First-principles data

Formula	Space group	System	Functional	Remark	Highest zone-center phonon frequency [cm⁻¹]
Ti2PdNi3Al2	P-4m2	+3% shear strain between [001] and [100]	r²SCAN	without LO-TO splitting	357
IrCdRbH<sub>6</sub>	F-43m	-	PBEsol	without LO-TO splitting	2014
Li5NBr2	Immm	+3.38% shear strain between [010] and [100]	HSE06	without LO-TO splitting	657
AlKS<sub>2</sub>	R-3m	-	LDA	without LO-TO splitting	428
AgAlSiS4	I-4	+1% biaxial strain in the (001) plane, other dimensions held	PBEsol	without LO-TO splitting	513
CuPt	P4/mmm	-	AM05	without LO-TO splitting	242
AlScBi<sub>2</sub>O<sub>6</sub>	R3	+1.5% (0001) biaxial strain, out-of-plane dimension fixed	PBEsol	without LO-TO splitting	666
LiK2BiBr6	R3	-	PBEsol	without LO-TO splitting	199